Relaxed structures from a DFT study of the reaction O-GaEt2* + N2O → O-GaEt(OEt)* + N2 (oxidant's insertion; following O-H* + GaEt3 → O-GaEt2* + C2H6; the grafted Ga is bonded to one O and one OH of the surface) on hydroxylated β-Ga2O3(010), with 5.8 terminal OH and 5.8 bridging OH per nm²

They can include metastable forms and reference structures, such as a clean host or a free molecule. Learned potentials proposed many of the starting structures, and made any amorphous part.

A slab (C4Ga49H41O89), relaxed in r2SCAN+rVV10 with the first 64 atoms held:
183
Lattice="11.595 0 0 -2.9132 11.8541 0 0 0 27.5" pbc="T T F"
H 0.086 2.013 6
H 5.876 2.017 6.003
H 3.481 5.823 6.08
H 9.279 5.826 6.08
H 0.776 6.104 6.14
H 6.575 6.106 6.142
H 3.143 9.469 6.338
H 8.938 9.467 6.337
O 2.661 6.245 6.366
O 8.458 6.245 6.366
O -0.102 5.953 6.536
O 5.697 5.956 6.538
O 2.764 10.25 6.752
O 8.56 10.249 6.75
O -0.211 1.915 6.909
O 5.583 1.913 6.912
H -0.789 7.461 7.334
H 5.008 7.463 7.335
H 4.661 0.448 7.402
H 10.461 0.448 7.402
H -1.98 11.414 7.382
H 3.818 11.414 7.382
H 4.384 3.201 7.571
H 10.173 3.206 7.567
Ga 0.117 4.928 8.009
Ga 5.914 4.929 8.009
Ga 2.827 6.977 7.999
Ga 8.624 6.977 8
O 1.466 0.061 8.066
O 7.262 0.062 8.067
O -1.32 7.886 8.054
O 4.476 7.888 8.054
O 1.3 11.826 8.138
O 7.098 11.827 8.137
O 1.547 3.789 8.156
O 7.344 3.789 8.156
O 4.306 3.982 8.152
O 10.102 3.982 8.155
O 1.374 8.075 8.206
O 7.172 8.075 8.206
Ga 1.709 9.922 8.244
Ga 7.506 9.922 8.244
Ga 1.116 1.959 8.26
Ga 6.912 1.959 8.261
Ga 2.921 4.041 9.534
Ga 8.717 4.042 9.535
Ga 4.236 1.048 9.644
Ga 10.034 1.049 9.644
O 2.686 2.036 9.598
O 8.483 2.036 9.598
O 0.06 5.902 9.586
O 5.857 5.903 9.587
O 2.857 5.961 9.554
O 8.654 5.961 9.554
Ga -0.03 7.827 9.558
Ga 5.768 7.827 9.558
O 0.17 9.834 9.603
O 5.967 9.835 9.604
Ga -1.381 10.825 9.586
Ga 4.416 10.825 9.586
O 2.834 9.941 9.747
O 8.632 9.941 9.747
O 0.026 1.931 9.768
O 5.823 1.93 9.769
O 4.152 3.975 11.046
O 9.947 3.98 11.045
O -1.298 7.884 11.039
O 4.504 7.879 11.039
O 1.54 3.844 11.135
O 7.339 3.848 11.13
Ga -0.036 4.837 11.067
Ga 5.762 4.838 11.07
Ga 2.897 7.004 11.07
Ga 8.692 7.001 11.077
O 1.33 8.017 11.14
O 7.126 8.014 11.139
O 4.275 0.046 11.189
O 10.073 0.048 11.188
Ga 1.329 1.868 11.222
Ga 7.127 1.869 11.222
Ga 1.552 9.992 11.213
Ga 7.347 9.993 11.211
O -1.399 11.813 11.157
O 4.396 11.813 11.158
Ga 2.989 4.034 12.562
Ga 8.778 4.045 12.56
O 0.053 5.912 12.562
O 2.811 5.95 12.581
O 5.847 5.899 12.573
O 8.614 5.964 12.596
Ga -0.136 7.823 12.559
Ga 5.675 7.815 12.562
O 5.888 9.797 12.648
Ga 4.358 1.064 12.732
Ga 10.149 1.061 12.736
O 0.176 1.911 12.747
O 5.972 1.924 12.745
O 2.779 2.058 12.662
O 8.575 2.059 12.655
O 0.089 9.797 12.656
O 2.71 9.945 12.749
O 8.505 9.939 12.743
Ga -1.48 10.814 12.712
Ga 4.324 10.819 12.717
O 4.294 4.015 14.009
O 10.095 4.019 13.976
O -1.422 7.839 14.039
O 4.378 7.833 14.006
Ga 0.087 4.898 14.078
Ga 5.888 4.896 14.098
Ga 2.802 6.937 14.126
O 1.635 3.905 14.169
O 7.438 3.911 14.16
Ga 8.592 6.923 14.168
O 1.256 7.941 14.156
O 7.041 7.933 14.172
Ga 1.452 9.96 14.233
Ga 7.236 9.952 14.226
O 4.268 0.031 14.255
O 10.058 0.028 14.255
Ga 1.404 1.893 14.268
Ga 7.223 1.913 14.261
O -1.425 11.821 14.269
O 4.361 11.84 14.264
Ga 3.204 3.993 15.517
Ga 9.059 4.02 15.525
Ga -0.259 7.823 15.496
Ga 5.478 7.846 15.524
O 2.785 2.162 15.638
O 8.6 2.186 15.632
O 5.902 5.949 15.64
O 0.095 5.957 15.609
O 0.049 9.67 15.593
O 5.818 9.692 15.565
O 0.038 1.946 15.661
O 5.831 1.97 15.651
O 2.838 5.878 15.667
O 8.683 5.906 15.718
O 8.535 9.881 15.721
Ga 4.219 1.031 15.815
Ga 10.013 1.027 15.825
O 2.736 9.906 15.754
Ga -1.405 10.776 15.795
Ga 4.391 10.815 15.808
H -0.056 2.744 16.227
H 5.785 2.741 16.245
H -0.364 5.376 16.289
H 5.409 5.455 16.342
H 3.366 6.411 16.345
H 8.012 10.317 16.44
H 2.201 10.345 16.46
O 10.455 4.019 16.796
O 4.52 4.054 16.881
O 4.344 7.527 16.972
O -1.204 7.689 17.174
H 3.889 8.311 17.295
O 1.51 11.845 17.278
O 7.326 11.804 17.262
Ga 8.686 6.762 17.409
H 6.929 8.665 17.418
O 4.569 11.537 17.444
O -1.24 11.418 17.472
H 10.082 4.375 17.643
H 6.668 0.109 17.737
H -1.178 8.514 17.676
H 0.63 11.682 17.663
H 6.456 11.66 17.676
H 0.873 0.028 17.752
H 4.205 4.037 17.789
C 7.382 8.007 18.161
H 7.024 4.843 18.442
O 9.054 5.346 18.531
H 6.568 7.418 18.589
H 8.788 9.559 18.809
H 8.13 3.551 18.906
C 7.932 4.625 19.03
C 8.055 8.868 19.237
H 7.32 9.485 19.76
H 8.568 8.259 19.986
C 7.68 4.943 20.489
H 7.439 6 20.616
H 6.849 4.351 20.878
H 8.57 4.721 21.079

A slab (C4Ga49H41O89), relaxed in r2SCAN+rVV10 with the first 64 atoms held:
183
Lattice="11.595 0 0 -2.9132 11.8541 0 0 0 27.5" pbc="T T F"
H 0.086 2.013 6
H 5.876 2.017 6.003
H 3.481 5.823 6.08
H 9.279 5.826 6.08
H 0.776 6.104 6.14
H 6.575 6.106 6.142
H 3.143 9.469 6.338
H 8.938 9.467 6.337
O 2.661 6.245 6.366
O 8.458 6.245 6.366
O -0.102 5.953 6.536
O 5.697 5.956 6.538
O 2.764 10.25 6.752
O 8.56 10.249 6.75
O -0.211 1.915 6.909
O 5.583 1.913 6.912
H -0.789 7.461 7.334
H 5.008 7.463 7.335
H 4.661 0.448 7.402
H 10.461 0.448 7.402
H -1.98 11.414 7.382
H 3.818 11.414 7.382
H 4.384 3.201 7.571
H 10.173 3.206 7.567
Ga 0.117 4.928 8.009
Ga 5.914 4.929 8.009
Ga 2.827 6.977 7.999
Ga 8.624 6.977 8
O 1.466 0.061 8.066
O 7.262 0.062 8.067
O -1.32 7.886 8.054
O 4.476 7.888 8.054
O 1.3 11.826 8.138
O 7.098 11.827 8.137
O 1.547 3.789 8.156
O 7.344 3.789 8.156
O 4.306 3.982 8.152
O 10.102 3.982 8.155
O 1.374 8.075 8.206
O 7.172 8.075 8.206
Ga 1.709 9.922 8.244
Ga 7.506 9.922 8.244
Ga 1.116 1.959 8.26
Ga 6.912 1.959 8.261
Ga 2.921 4.041 9.534
Ga 8.717 4.042 9.535
Ga 4.236 1.048 9.644
Ga 10.034 1.049 9.644
O 2.686 2.036 9.598
O 8.483 2.036 9.598
O 0.06 5.902 9.586
O 5.857 5.903 9.587
O 2.857 5.961 9.554
O 8.654 5.961 9.554
Ga -0.03 7.827 9.558
Ga 5.768 7.827 9.558
O 0.17 9.834 9.603
O 5.967 9.835 9.604
Ga -1.381 10.825 9.586
Ga 4.416 10.825 9.586
O 2.834 9.941 9.747
O 8.632 9.941 9.747
O 0.026 1.931 9.768
O 5.823 1.93 9.769
O 4.152 3.974 11.046
O 9.946 3.983 11.046
O -1.299 7.883 11.039
O 4.505 7.879 11.039
O 1.54 3.845 11.134
O 7.339 3.849 11.131
Ga -0.036 4.838 11.068
Ga 5.762 4.837 11.07
Ga 2.897 7.005 11.069
Ga 8.692 6.998 11.081
O 1.33 8.018 11.139
O 7.126 8.012 11.139
O 4.276 0.047 11.189
O 10.073 0.047 11.187
Ga 1.329 1.868 11.221
Ga 7.128 1.869 11.221
Ga 1.552 9.993 11.213
Ga 7.347 9.992 11.211
O -1.399 11.813 11.156
O 4.396 11.813 11.158
Ga 2.988 4.035 12.56
Ga 8.777 4.047 12.562
O 0.054 5.913 12.562
O 5.846 5.897 12.574
O 2.812 5.951 12.579
O 8.613 5.965 12.605
Ga -0.138 7.824 12.559
Ga 5.677 7.811 12.562
O 5.89 9.794 12.649
Ga 4.358 1.068 12.73
Ga 10.149 1.06 12.735
O 0.174 1.912 12.745
O 5.973 1.927 12.745
O 2.778 2.058 12.66
O 8.575 2.06 12.655
O 0.089 9.797 12.653
O 2.711 9.945 12.747
O 8.506 9.935 12.742
Ga -1.48 10.812 12.709
Ga 4.326 10.817 12.716
O 4.29 4.014 14.008
O 10.092 4.02 13.979
O -1.422 7.838 14.04
O 4.38 7.835 14.005
Ga 0.084 4.901 14.08
Ga 5.885 4.892 14.099
Ga 2.802 6.941 14.122
O 1.63 3.906 14.168
O 7.438 3.912 14.165
Ga 8.596 6.917 14.184
O 1.257 7.946 14.153
O 7.043 7.928 14.178
Ga 7.238 9.948 14.225
Ga 1.455 9.966 14.231
O 4.271 0.036 14.253
O 10.058 0.024 14.252
Ga 1.401 1.891 14.265
Ga 7.225 1.912 14.26
O -1.425 11.82 14.265
O 4.361 11.839 14.263
Ga 3.191 3.994 15.512
Ga 9.06 4.014 15.532
Ga -0.252 7.833 15.491
Ga 5.477 7.845 15.525
O 2.782 2.16 15.632
O 8.604 2.179 15.627
O 5.897 5.946 15.641
O 0.098 5.965 15.607
O 0.054 9.681 15.585
O 5.819 9.691 15.568
O 0.041 1.938 15.66
O 5.834 1.971 15.653
O 2.833 5.882 15.661
O 8.695 5.9 15.741
O 8.535 9.882 15.722
Ga 4.22 1.036 15.814
Ga 10.017 1.02 15.821
O 2.738 9.909 15.755
Ga -1.406 10.778 15.792
Ga 4.394 10.816 15.808
H -0.062 2.742 16.219
H 5.796 2.738 16.251
H -0.352 5.382 16.288
H 5.391 5.458 16.338
H 3.36 6.412 16.34
H 8.012 10.316 16.442
H 2.202 10.351 16.459
O 10.471 4.004 16.785
O 4.495 4.057 16.88
O 4.339 7.53 16.97
O -1.196 7.723 17.16
H 3.876 8.314 17.28
O 1.51 11.85 17.278
O 7.325 11.805 17.265
Ga 8.732 6.744 17.439
H 6.953 8.602 17.411
O 4.569 11.549 17.441
O -1.24 11.407 17.474
H 10.14 4.366 17.646
H 6.666 0.12 17.731
H -1.174 8.552 17.654
H 0.629 11.682 17.659
H 6.454 11.66 17.674
H 0.875 0.019 17.756
H 4.181 4.041 17.787
H 6.853 4.37 17.914
H 7.991 3.042 18.237
C 7.387 7.954 18.174
O 9.266 5.412 18.595
H 6.562 7.36 18.576
C 7.408 3.845 18.699
H 8.754 9.522 18.857
C 8.012 8.831 19.266
H 6.674 3.383 19.366
C 8.306 4.814 19.45
H 7.253 9.447 19.756
H 7.694 5.584 19.939
H 8.503 8.234 20.039
H 8.849 4.286 20.241
